Within r2SCAN+U, CuNiO2 [C2/m] is found to have a bulk modulus of 175 GPa.